## Zr diffusion along the coincidence interface of Cu(111) with Si-terminated 3C-SiC(111), matched at 13:9 surface cells, rotated by 13.9°, SiC strained by -1.4% and -1.4%
RPBE results
remark: the same calculation in r2SCAN missed its lab check; an idealized interface; may depend on the cell's width
energy of the pair of substitutional Zr and a vacancy on Cu sites above the most stable state of Zr there: 0.62 eV